Calculated properties

With r2SCAN+rVV10, we obtain for initially clean m-HfO₂(001) with 0.9 HF/nm² adsorbed (rearranged structure) (A = 1.05 nm² per surface cell) (remark: from a provisional projection) a back-bond strength as mean ICOHP before modification, Hf–O bonds that stay intact at surface Hf bonding to 1 added F of -5.57 eV and a bond-averaged ICOHP for intact back bonds from surface Hf with 1 added F to neighboring O, after modification of -4.76 eV.
With r2SCAN+rVV10, we obtain for a restructured surface of fluorine-containing amorphous Al₂O₃ following uptake of 7.2 HF per nm² (A = 1.11 nm² per surface cell) (remark: a rebuilt layer, which a real surface needn't reach; from a provisional projection; one patch of a glass that a learned potential made) a back-bond strength as mean ICOHP before modification, Al–O bonds that stay intact at surface Al bonding to 1 added F of -5.45 eV and a bond-averaged ICOHP for intact back bonds from surface Al with 1 added F to neighboring O, after modification of -5.53 eV.